Simulation summary

Compound, Case, Theory, Mean bond length of Hf (at the moving wall's transition state) [Å]
180° domain wall of (010) orientation in HfO2 in its polar orthorhombic Pca2_1 structure, "local Pbca wall (tetragonal reversed, polar layers in register), a/b strain 0%/-1.5%", r2SCAN+rVV10, 2.175